Simulation summary

1. strontium hafnium phosphide (SrHfP2) in R-3m, at 1 gigapascals: revPBE volume 23 Å³ per atom
2. tantalum niobium selenide (TaNbSe3) in P21/m: DFT-PBE volume 21 Å³ per atom